DFT results

- W substituting for Ti at the coincidence interface of C54 TiSi2(001) with Ta-terminated WC-type TaN(0001), 1 solute atom/1.38 nm², supercell matching 7:19 surface cells, rotation θ = 4.2°, ε(TaN) = -1.2%, -1.8%, with a < b < c: r²SCAN (remark: not checked against measurements; an idealized interface, with no sites tried inside the TaN; the host has moments that may be an artifact; the conductor would break within itself first) energy change on moving a substitutional solute atom from bulk TiSi2 to the TaN fracture surface 2.61 eV